At the rMS-RPBEl level, LuHfN (P-6m2) (on the lattice of ScHfN) shows a calculated band gap of 0.00 eV.